First-principles data

crystal, case, method, remark, result
amorphous phase of In-Ga-Zn-O with 1:4:1 cation stoichiometry, "Ga atom (bonded to 4 O at 1.82 to 1.86 Å) (the 2nd highest in coupling of 3 such), quenched sample no. 3, free of defects", LAK on r2SCAN geometries, such values missed their lab check; a learned potential made the glass, ⁷¹Ga quadrupolar coupling constant C_Q 16.2 MHz
amorphous ternary oxide containing gallium and zinc in a mole ratio of 5 to 1, "Ga atom (bonded to 5 O at 1.85 to 2.01 Å), quenched sample no. 8, free of defects", r2SCAN with semicore states, such values missed their lab check; a learned potential made the glass, ⁷¹Ga quadrupolar coupling constant C_Q 7.5 MHz
amorphous ternary oxide containing indium and gallium in a mole ratio of 1 to 5, "Ga atom (bonded to 5 O; 3.91 Å from the defect) at interstitial H (charge +1; as a hydroxyl; nearest metals Ga at 2.3 Å, In at 2.6 Å, Ga at 2.7 Å, In at 2.9 Å and In at 2.9 Å)", LAK on r2SCAN geometries, such values missed their lab check; a learned potential made the glass, ⁷¹Ga quadrupolar coupling constant C_Q 12.8 MHz
amorphous phase of In-Ga-Zn-O with 2:3:1 cation stoichiometry, "Ga atom (neighbours O at 1.90, 1.91, 1.92, 1.98, 2.18 and 2.28 Å; nearest metal In at 2.93 Å; 2.86 Å from the defect) at interstitial H (charge +1; as a hydroxyl; nearest metals Ga at 2.4 Å, Ga at 2.5 Å, In at 2.7 Å, Ga at 2.9 Å and Ga at 3.0 Å)", HSE06 on r2SCAN geometries, "such values missed their lab check; a learned potential made the glass; the sign means little, as η is near 1", ⁷¹Ga quadrupolar coupling constant C_Q 19.8 MHz; quadrupolar asymmetry 0.98
amorphous phase of In-Ga-Zn-O with 3:2:1 cation stoichiometry, "Ga atom (bonded to 4 O at 1.81 to 1.91 Å), quenched sample no. 3, free of defects", LAK on r2SCAN geometries, such values missed their lab check; a learned potential made the glass, ⁷¹Ga quadrupolar coupling constant C_Q 21.8 MHz
amorphous In-Ga-Zn oxide (In:Ga:Zn = 3:1:1), "Ga atom (bonded to 5 O; 3.38 Å from the defect) at an O vacancy with one H 2.9 Å away (charge -1; as H on metal; the missing O was bonded to 2 In, 1 Ga and 1 Zn; the metals nearest to the vacant site are Ga at 1.4 Å, In at 2.0 Å, In at 2.2 Å, Zn at 2.4 Å and Ga at 3.2 Å)", HSE06 on r2SCAN geometries, "such values missed their lab check; a learned potential made the glass; the structure isn't a minimum in HSE06; it may ionize in a larger cell; metals trap two of the electrons, and in HSE06 such forms are almost never as stable as charge +1", ⁷¹Ga quadrupolar coupling constant C_Q -10.5 MHz
amorphous ternary oxide containing indium and gallium in a mole ratio of 1 to 2, "Ga atom (bonded to 4 O; 3.09 Å from the defect) at an O vacancy holding one H (charge -1; as H on metal; the missing O was bonded to 3 Ga; nearest metals Ga at 1.6 Å, In at 2.2 Å, Ga at 2.3 Å, Ga at 2.9 Å and Ga at 3.4 Å)", LAK on r2SCAN geometries, "such values missed their lab check; a learned potential made the glass; metals trap two of the electrons, and in HSE06 such forms are almost never as stable as charge +1", ⁷¹Ga quadrupolar coupling constant C_Q 21.8 MHz
non-crystalline Ga₂O₃, "Ga atom (bonded to 4 O at 1.80 to 1.86 Å), quenched sample no. 8, free of defects", LAK on r2SCAN geometries, such values missed their lab check; a learned potential made the glass, ⁷¹Ga quadrupolar coupling constant C_Q -19.6 MHz
amorphous ternary oxide containing gallium and zinc in a mole ratio of 1 to 2, "Ga atom (bonded to 4 O at 1.82 to 1.89 Å), quenched sample no. 3, free of defects", LAK on r2SCAN geometries, such values missed their lab check; a learned potential made the glass, ⁷¹Ga quadrupolar coupling constant C_Q -19.4 MHz
amorphous ternary oxide containing indium and gallium in a mole ratio of 1 to 1, "Ga atom (bonded to 4 O at 1.83 to 1.88 Å) (the 2nd highest in coupling of 3 such), quenched sample no. 8, free of defects", r2SCAN with semicore states, such values missed their lab check; a learned potential made the glass, ⁷¹Ga quadrupolar coupling constant C_Q 18.7 MHz
amorphous phase of In-Ga-Zn-O with 1:1:4 cation stoichiometry, "Ga atom (bonded to 4 O; 3.72 Å from the defect) at an O vacancy holding one H (charge -1; as H on metal; the missing O was bonded to 1 Ga and 2 Zn; nearest metals Ga at 1.6 Å, Zn at 1.7 Å, Zn at 2.3 Å, Zn at 3.1 Å and Zn at 3.2 Å)", LAK on r2SCAN geometries, "such values missed their lab check; a learned potential made the glass; metals trap two of the electrons, and in HSE06 such forms are almost never as stable as charge +1", ⁷¹Ga quadrupolar coupling constant C_Q 11.5 MHz
amorphous phase of In-Ga-Zn-O with 1:2:1 cation stoichiometry, "Ga atom (bonded to 4 O at 1.82 to 1.88 Å) (the lower in coupling of 2 such), quenched sample no. 7, free of defects", LAK on r2SCAN geometries, such values missed their lab check; a learned potential made the glass, ⁷¹Ga quadrupolar coupling constant C_Q -20.8 MHz